First-principles data

[rev-vdW-DF2] interstitial N in the subsurface of Sc-terminated ScSi(010), axes c < a < b, 1.7×10¹⁴ N atoms/cm², most stable site at most 2.15 Å deep (remark: this method missed its lab check on pure metals; reference state: run without spin, though it may be magnetic): energy relative to the N adatom = 0.38 eV
[rev-vdW-DF2] subsurface interstitial N under the Ru(10-11) surface, the most weakly bound atom of an adsorbed layer of 10.6 N atoms/nm² (7 per cell), with the others left on the surface, most stable site up to 2.15 Å deep (remark: this method missed its lab check on pure metals; reference state: metastable, as a structure with two adatoms bonded lies lower): energy relative to the N adatom = 0.21 eV